First-principles data

Compound & Space group & System & Theory & Remark & Result \\
\hline
reaction Co(CH2CHCH2)(CO)3(g) + 2 SiH4(g) → CoSi2(s) + 3/2 C2H2(g) + 3 CO(g) + 5 H2(g) & - & - & r²SCAN+rVV10//rev-vdW-DF2 & this method missed its lab check, putting depositions too far uphill & reaction energy from total electronic energies 4.53 eV; thermodynamic driving force as ΔG of reaction at 200 °C, each gas at 1 bar -0.03 eV; thermodynamic driving force as ΔG of reaction at 300 °C, each gas at 1 bar -0.85 eV; thermodynamic driving force as ΔG of reaction at 400 °C, each gas at 1 bar -1.69 eV \\
dissociative attachment process e + SnCl(OH) → Cl + Sn(OH)⁻ in the gas phase & - & - & r²SCAN-D4//ωB97X-D3(BJ) & not checked against measurements & minimum energy thermochemically required for the reaction at 0 K 3.23 eV \\
the reaction W(N(CH3)2)2* → W(CH3NCH2)(N(CH3)2)* + H* on Si-terminated tetragonal WSi2(112) & - & - & harmonic transition-state theory on r²SCAN+rVV10//rev-vdW-DF2 & the same calculation in rev-vdW-DF2 missed its lab check on barriers & log₁₀ of the forward rate constant k_f (s⁻¹) at 200 °C 4.8; log₁₀ of the forward rate constant k_f (s⁻¹) at 300 °C 6.4; log₁₀ of the forward rate constant k_f (s⁻¹) at 400 °C 7.4; log10 of the site-normalized backward rate constant in s⁻¹ at unit coverages, 300 °C 1.9 \\
unsupported (001) nanosheet of 10 cation layers taken from the Pbcn polymorph of GeO₂ (isostructural with α-PbO₂) & - & indices based on a 4.3 × 5.3 × 4.8 Å unit cell, bare surfaces & r²SCAN+rVV10 & not checked against measurements & effective CN in cation plane 1, numbered from the surface inward and averaged over both faces 4.0; effective CN in cation plane 2, numbered from the surface inward and averaged over both faces 6.0; effective CN in cation plane 3, numbered from the surface inward and averaged over both faces 6.0; effective CN in cation plane 4, numbered from the surface inward and averaged over both faces 6.0; effective CN in cation plane 5, numbered from the surface inward and averaged over both faces 6.0 \\
bixbyite indium oxide & - & Nᵢ, most favourable atomic arrangement for each defect charge & DD-r²SCAN & not checked against measurements & (2+/1+) thermodynamic transition level above the valence band edge 2.36 eV; pressure coefficient of the energy separation from the VBM up to the (+2/+1) level -10 meV/GPa; d(E_C − E_T)/dp, +2/+1 level 46 meV/GPa \\
a-InGaZnO₄ (low density, 4.75 g/cc) & - & O atom (bonded to 1 In and 2 Zn; 2.95 Å from the defect) at an O vacancy (charge +2; the missing O was bonded to 1 Ga and 2 Zn; nearest metals Ga at 2.5 Å, Zn at 2.8 Å, Zn at 2.9 Å, In at 3.0 Å and Ga at 3.7 Å) & HSE06 on r²SCAN geometries & such values missed their lab check; a learned potential made the glass & ¹⁷O quadrupolar coupling constant C_Q 5.80 MHz \\
C & Fd-3m & Cd on C's site, charge -2, no free-carrier scattering, 1e20 defects/cm³ & r²SCAN + T-matrix and Boltzmann transport & this method missed its lab check on dopants that give free carriers & mode-averaged phonon scattering rate at 4 THz due solely to defect-induced mass disorder 5.3 ns⁻¹; mode-averaged phonon scattering rate at 6 THz due solely to defect-induced mass disorder 84 ns⁻¹; mode-averaged phonon scattering rate at 8 THz due solely to defect-induced mass disorder 930 ns⁻¹; mode-averaged phonon scattering rate at 12 THz due solely to defect-induced mass disorder 110 ns⁻¹; mode-averaged phonon scattering rate at 16 THz due solely to defect-induced mass disorder 61 ns⁻¹; mode-averaged phonon scattering rate at 24 THz due solely to defect-induced mass disorder 76 ns⁻¹ \\
bare W(110) & - & surface W atom (bonded to 10 W, and to N and C of the adsorbate; 0.1 Å above the adsorbate-free surface's top heavy atom) beside reacted Zr(NMe2)4 (split into C8H23N4Zr (on W) and H (on W)), coverage 0.88 per nm² & r²SCAN ΔSCF on r²SCAN+rVV10 geometries & its lab check passed, but had no case like this; other products may be lower & W 4f7/2 core-level binding energy relative to E_F (calibrated against one experimental peak) 31.42 eV; ΔBE(W 4f7/2) vs. the substrate peak 0.03 eV; W 4f7/2 core-level shift excluding final-state screening, relative to the same line of the substrate 0.19 eV; final-state component of the W 4f7/2 CLS (referenced to the substrate line) -0.16 eV \\